Simulation summary

L12 Al3Sc (Pm-3m), S on Sc's site by DFT-PBEsol (remark: not checked against measurements) => change in defect formation energy at -1.5% volumetric strain under hydrostatic deformation 51 meV, change in defect formation energy at +1.5% volumetric strain under hydrostatic deformation -54 meV, ΔE_f at -2% biaxial strain in the (001) plane, lowest-energy defect orientation 8 meV, ΔE_f at +2% biaxial strain in the (001) plane, lowest-energy defect orientation -249 meV, formation enthalpy change with uniaxial loading along [100] to -1% strain, for the preferred defect orientation -35 meV, formation enthalpy change with uniaxial loading along [100] to +1% strain, for the preferred defect orientation -53 meV
SiH3(NEt2) adsorbed on Ru(0001), with a full layer of H in fcc hollows, coverage 0.99 × 10¹⁴ cm⁻², molecular state by rev-vdW-DF2 (remark: not checked against measurements) => adsorption energy, defined as E(adsorbate/surface) − E(surface) − E(free adsorbate) -0.49 eV
first transition state in the aqueous oxidation of the Si-Si bond of SiH3-SiH3 (a cluster model of silicon) by H2O2 with NH3, 3 further explicit waters, etchant at 1 mol/L, its parts already together, multistep oxidation; at this point: Si-O forms by ωB97M-V/SMD//B3LYP-D4 => Si-Si Wiberg bond order (bond to the leaving group) 0.99, IAO partial charge of the central Si 0.47 e, leaving-silicon IAO charge 0.36 e, bond order (Wiberg) of the nascent Si–O bond 0.23
a free-standing (-111) film of 5 cation layers cut from monoclinic (P21/c) Hf0.5Zr0.5O2, Hf and Zr in alternate planes, with 4 × (O replaced by 2 F) on each face per 44 Å² cell by r2SCAN+rVV10 (remark: not checked against measurements) => mean bond length of F bound to 1 cation (at the face with the lower vacuum level) 1.88 Å, mean Bader charge of F bound to 1 cation (at the face with the lower vacuum level) -0.65 e, mean bond length of fluorine with 2 cation neighbours on the face of lower vacuum level E_vac 2.15 Å, average QTAIM atomic charge of F coordinated to 2 cations at the surface with the lower vacuum level -0.73 e, mean bond length of fluorine with 3 cation neighbours on the face of lower vacuum level E_vac 2.24 Å, average QTAIM atomic charge of F coordinated to 3 cations at the surface with the lower vacuum level -0.78 e
bare Co(0001), O atom (in C8H10O2Ru; bonded to C, and to Co of the surface; one of 2 alike) of the adsorbed product of the step Ru(dmbd)(CO)3 → Ru(dmbd)(CO)2* + CO* (dmbd = 2,3-dimethylbutadiene), coverage 1.19 per nm² by PBEsol ΔSCF on r2SCAN+rVV10 geometries (remark: its lab check passed, but had no case like this; the product may have lower forms) => BE(O 1s) relative to the Fermi edge with single-line experimental calibration 530.97 eV
clean (110) surface of molybdenum, MoCl5 adsorbed on a full inhibitor layer of 2,2,6,6-tetramethyl-3,5-heptanedione (enol) (bound by Hthd → C11H19O2* + ½ H2; 1.3 per nm²), 1.54 nm² periodic slab model by r2SCAN+rVV10 => d(Cl_ads–Mo_surf), shortest 2.47 Å, closest-contact distance r_min from adsorbate Mo to surface Mo 2.57 Å, vertical distance of the precursor's Mo above the undisturbed layer's highest heavy atom -2.4 Å, net Bader charge on the adsorbed molecule -2.11 e
gaseous CHF=CH⁺, singlet, rearranged, cation of: 2-fluorovinyl radical by ωB97X-D3(BJ) => internuclear separation R(C–C) 1.263 Å, shortest d(C–H) 1.095 Å, shortest d(C–F) 1.210 Å
an isolated pair of neutral K and Cd atoms, lowest electronic state found, the interaction energy over the bare nuclei's repulsion by scalar-relativistic r2SCAN (remark: not checked against measurements) => screening function χ at an internuclear separation of 2 Å 0.000709, screening function χ at an internuclear separation of 2.2 Å 0.000457, screening function χ at an internuclear separation of 2.4 Å 0.000290, screening function χ at an internuclear separation of 2.6 Å 0.000169, screening function χ at an internuclear separation of 2.8 Å 8.58e-05, screening function χ at an internuclear separation of 3 Å 3.06e-05
amorphous oxide with a metal composition of In:Ga:Zn = 2:2:1, Zn atom (bonded to 4 O; 3.47 Å from the defect) at interstitial H (charge -1; as a hydroxyl; nearest metals Zn at 2.2 Å, In at 2.5 Å, In at 2.6 Å, Ga at 2.7 Å and Zn at 2.7 Å) by HSE06 on r2SCAN geometries (remark: such values missed their lab check; a learned potential made the glass; metals trap two of the electrons, and in HSE06 such forms are almost never as stable as charge +1; includes a lasting rearrangement of the glass) => ⁶⁷Zn NQCC (C_Q) -18.1 MHz
an O vacancy with 2 N in place of 2 O beside it near the interface of amorphous Al2O3 on amorphous InGaZn4O7, 0.2 Å into the amorphous Al2O3 from interface 1 by TASK (remark: one site in one model; the glass itself may hold the carrier; includes a wider rearrangement of the stack; the same calculation in HSE06 missed its lab check) => (+4/+3) charge transition level above the VBM of amorphous InGaZn4O7 0.04 eV, (+3/+2) charge transition level above the VBM of amorphous InGaZn4O7 0.60 eV, (+2/0) charge transition level above the VBM of amorphous InGaZn4O7 0.96 eV
zinc-blende GeSi, Mg(i) by DD-RSH-CAM (remark: a lower state may be missing; a less sure level; may be too deep; this method missed its lab check) => (2+/1+) CTL above the VBM 0.65 eV, (2+/1+) CTL below the CBM 0.36 eV
amorphous oxide with a metal composition of In:Ga:Zn = 3:1:1, O atom (bonded to 2 In and 1 Zn; 3.11 Å from the defect) at interstitial H (charge -1; as a hydroxyl; nearest metals Ga at 2.4 Å, Zn at 2.7 Å, Ga at 2.8 Å, Zn at 2.8 Å and Zn at 3.0 Å) by DFT-r2SCAN (remark: such values missed their lab check; a learned potential made the glass; it may ionize in a larger cell; metals trap two of the electrons, and in HSE06 such forms are almost never as stable as charge +1; includes a lasting rearrangement of the glass) => C_Q(¹⁷O) 4.79 MHz, asymmetry parameter η of the electric field gradient tensor 0.35
Σ65 (970)[001] symmetric tilt grain boundary in bcc Ta by r2SCAN + Landauer transport (remark: this method missed its lab check) => RA product 0.503 fΩ m², R̄ 46.5 %, area-normalized Landauer conductance 0.9231 ×10¹⁵ S/m²
−3.0% biaxially strained clean GaN(10-10), neutral Mg atom on Ga's site, 1.24 nm² simulation cell by HSE06-D3(BJ)//r2SCAN+rVV10 (remark: r2SCAN+rVV10 missed its lab check; its electronic state is in doubt) => surface segregation energy from the 6th atomic layer, negative if favorable -1.67 eV, E_seg (layer 6 → layer 2), negative if favorable -0.21 eV, E(layer 3) − E(layer 6) -0.36 eV, energy of the atom in the fourth layer relative to the sixth layer -0.12 eV
amorphous ternary oxide containing indium and zinc in a mole ratio of 1 to 1, In atom (bonded to 5 O; 2.73 Å from the defect) at interstitial H (charge +1; as a hydroxyl; nearest metals Zn at 2.4 Å, In at 2.5 Å, Zn at 2.6 Å, In at 2.6 Å and In at 2.7 Å) by DFT-r2SCAN (remark: not checked against measurements; a learned potential made the glass; without the cell's charged background, about 0.2 eV higher per unit of positive charge; with the core hole its sign may differ) => ΔE_B(In 1s, initial state) with respect to the pristine-film In average 0.29 eV, initial-state indium 1s core-electron binding energy minus that of the same atom without the defect -0.02 eV
gaseous TeO2, name: tellurium dioxide by binary-encounter-Bethe (BEB) theory on Hartree-Fock orbitals with an ωB97M-V threshold (remark: not checked against measurements) => σ_ion (total, electron impact, 12 eV) 0.150 Å², σ_ion (total, electron impact, 15 eV) 0.747 Å², σ_ion (total, electron impact, 20 eV) 2.22 Å², σ_ion (total, electron impact, 30 eV) 4.35 Å², σ_ion (total, electron impact, 50 eV) 6.24 Å², σ_ion (total, electron impact, 70 eV) 6.78 Å²